Calculated properties

r²SCAN run on CuRb2S4Ta (#70) finished: energy of formation = -1.28 eV/atom